{"formula": "P63/mmc Tm(10-10) on P-3m1 Pr2O3(01-11)", "xc": "r2SCAN+rVV10", "remark": "this method failed a lab check: work of separation", "W_sep [J/m^2]": 1.60}
{"formula": "P63/mmc Sc2O2S(0001) covered by Fm-3m Au(111)", "xc": "r2SCAN+rVV10 with HSE06 band edges", "remark": "this method failed a lab check: a barrier's change between two metals on one substrate", "n-SBH [eV]": 1.70, "p-SBH [eV]": 1.55}
{"formula": "Fm-3m NaI(110)/I-42d AgInTe2(110) stack", "xc": "r2SCAN+rVV10 with HSE06 band edges", "valence-band offset (NaI minus AgInTe2) [eV]": -1.65, "conduction-band offset (NaI minus AgInTe2) [eV]": 2.02}
{"formula": "P63/mmc V2AlC(0001) on P21/m TiS3(001)", "xc": "r2SCAN+rVV10", "remark": "this method failed a lab check: work of separation", "W_sep [J/m^2]": 3.68}
{"formula": "P4/nmm BaHfN2(001) covered by P4/mmm Sr2Nb5O9(001)", "xc": "r2SCAN+rVV10 with HSE06 band edges", "remark": "this method failed a lab check: a barrier's change between two metals on one substrate", "n-SBH [eV]": 0.278, "p-SBH [eV]": 1.86}
{"formula": "Fm-3m BaF2(110)/P42/mnm GeO2(110) stack", "xc": "r2SCAN+rVV10 with HSE06 band edges", "valence-band offset (BaF2 minus GeO2) [eV]": -1.35, "conduction-band offset (BaF2 minus GeO2) [eV]": 3.74}
{"formula": "Cu(111)/WO3(010) (monoclinic tungsten trioxide structure) interface", "xc": "r2SCAN+rVV10", "interface spacing [Å]": 1.35}
{"formula": "P-62m TaN(10-10) on Fm-3m PbSe(100), fit 2", "xc": "r2SCAN+rVV10", "closest atomic contact across the interface [Å]": 2.48}
{"formula": "Im-3m K(100) on C2221 Y3TaO7(010), lattice match 2", "xc": "r2SCAN+rVV10", "remark": "this method failed a lab check: work of separation", "W_sep [J/m^2]": 0.744}
{"formula": "monolayer HfS3 stacked on monolayer SnSe2", "xc": "HSE06 with r2SCAN's spin-orbit shift", "computed energy gap of SnSe2 [eV]": 1.45, "computed energy gap of HfS3 [eV]": 1.94}
{"formula": "ZrS3 on InSe", "xc": "HSE06 with r2SCAN's spin-orbit shift", "computed energy gap of InSe [eV]": 2.39, "computed energy gap of ZrS3 [eV]": 2.01}
{"formula": "Cmcm TaB(111) on R-3m GaGeTe(0001)", "xc": "r2SCAN+rVV10", "remark": "this method failed a lab check: work of separation", "W_sep [J/m^2]": 0.890}
{"formula": "GaAs(100)/Sc interface", "xc": "r2SCAN with HSE06 band edges", "remark": "this method failed a lab check: a barrier's change between two contacts on one III–V crystal; this method failed a lab check: a barrier's change between two nitrides or other such compounds on Si or Ge", "n-SBH [eV]": -0.00828, "p-SBH [eV]": 1.23, "expt.": "Sc on GaAs: Schottky barrier for electrons 0.71 eV (film, 1e+16 carriers per cm³, MOCVD-grown GaAs, metal deposited in UHV, I-V)"}
{"formula": "Ru(10-10)/monolayer PbI2", "xc": "r2SCAN+rVV10", "remark": "the sheet didn't stay whole", "work per unit area to rigidly separate the interface [J/m^2]": 1.95, "interface distance d [Å]": 2.43, "work function Φ of the contact [eV]": 4.85, "E_vac(with sheet) − E_vac(without sheet) [eV]": -0.0283}
{"formula": "Zn0.875Mg0.125O/Mg0.125Cd0.125Zn0.75O heterojunction grown on GaN(0001)", "xc": "HSE06+SOC", "remark": "this method failed a lab check: barrier for holes", "valence-band offset (Zn0.875Mg0.125O minus Mg0.125Cd0.125Zn0.75O) [eV]": -0.00538}
{"formula": "P63/mmc AlTi4N3(0001) on I4/mmm La2O2Te(101)", "xc": "r2SCAN+rVV10", "remark": "this method failed a lab check: work of separation", "W_sep [J/m^2]": 1.31}
{"formula": "Fm-3m Ir(100) on I4/mmm Ba2ZrO4(001)", "xc": "r2SCAN+rVV10", "closest atomic contact across the interface [Å]": 1.95, "interfacial dipole energy [eV]": 3.67}
{"formula": "P63/mmc Tm(0001) on P63/mmc Ru(0001)", "xc": "r2SCAN+rVV10", "W_sep [J/m^2]": 4.36, "closest atomic contact across the interface [Å]": 2.53, "contact potential across the interface [eV]": -1.75}
{"formula": "Fm-3m BaO(100) on R-3m MgAl2Se4(0001)", "xc": "r2SCAN+rVV10 with HSE06 band edges", "valence-band offset (BaO minus MgAl2Se4) [eV]": 0.959, "conduction-band offset (BaO minus MgAl2Se4) [eV]": 2.23}
{"formula": "P42/mnm ZnF2(110)/P42/mnm SnO2(110) stack", "xc": "r2SCAN+rVV10 with HSE06 band edges", "valence-band offset (ZnF2 minus SnO2) [eV]": -1.08, "conduction-band offset (ZnF2 minus SnO2) [eV]": 2.22}
{"formula": "MgZn4Se5(100) surface", "sg": "#82", "xc": "DFT-r2SCAN", "surface energy σ [J/m^2]": 0.55}
{"formula": "Ge/In0.0625Al0.6875Ga0.25As0.0625P0.75Sb0.1875 heterojunction grown on GaAs(110)", "xc": "HSE06+SOC", "valence-band offset (Ge minus In0.0625Al0.6875Ga0.25As0.0625P0.75Sb0.1875) [eV]": 0.935, "computed energy gap of Ge [eV]": 0.711, "computed energy gap of In0.0625Al0.6875Ga0.25As0.0625P0.75Sb0.1875 [eV]": 1.64}
{"formula": "Fm-3m Cu(110) on P21/m V2O5(001)", "xc": "r2SCAN+rVV10", "closest atomic contact across the interface [Å]": 1.85, "interfacial dipole energy [eV]": -2.71}
{"formula": "P63/mmc AgCoO2(10-10) on P4mm BaTiO3(110)", "xc": "r2SCAN+rVV10", "W_sep [J/m^2]": 0.839, "closest atomic contact across the interface [Å]": 2.02, "interfacial dipole energy [eV]": 1.01}
{"formula": "P42/mnm IrO2(110) on P213 CoSi(100)", "xc": "r2SCAN+rVV10", "W_sep [J/m^2]": 2.77, "closest atomic contact across the interface [Å]": 1.68, "contact potential across the interface [eV]": 1.41}
{"formula": "Fm-3m Co2MnSi(110) on Pmc21 AlInN2(100) [wurtzite (11-20)]", "xc": "r2SCAN+rVV10", "remark": "this method failed a lab check: work of separation", "W_sep [J/m^2]": 2.21}
{"formula": "GaP(100)/Y interface", "xc": "DFT-r2SCAN", "areal energy density of the interface [J/m^2]": -3.40}
{"formula": "InP0.375As0.625/AlSb0.625P0.375 heterojunction grown on InP(001)", "xc": "HSE06+SOC", "conduction-band offset (AlSb0.625P0.375 minus InP0.375As0.625) [eV]": 0.766, "valence-band offset (InP0.375As0.625 minus AlSb0.625P0.375) [eV]": -0.0796, "computed energy gap of InP0.375As0.625 [eV]": 0.697, "computed energy gap of AlSb0.625P0.375 [eV]": 1.38}
{"formula": "Cmcm Gd3NbO7(010) on P-1 HfZrO4(001) [baddeleyite (001)]", "xc": "r2SCAN+rVV10 with HSE06 band edges", "remark": "4f levels left out", "valence-band offset (Gd3NbO7 minus HfZrO4) [eV]": 1.48, "conduction-band offset (Gd3NbO7 minus HfZrO4) [eV]": 0.369}
{"formula": "Fm-3m Ag(111) on I4/m CsAgO(110), lattice match 2", "xc": "r2SCAN+rVV10", "remark": "this method failed a lab check: work of separation", "W_sep [J/m^2]": 0.557}
{"formula": "Pm-3m ZrRh3(100) on I41/amd BaCu2O2(001), lattice match 2", "xc": "r2SCAN+rVV10", "remark": "this method failed a lab check: work of separation", "W_sep [J/m^2]": 2.62}
{"formula": "Pmc21 InGaN2(100) [wurtzite (11-20)] on Fd-3m Ge(110), lattice match 2", "xc": "r2SCAN+rVV10", "W_sep [J/m^2]": 1.59, "closest atomic contact across the interface [Å]": 1.93, "interfacial dipole energy [eV]": -0.585}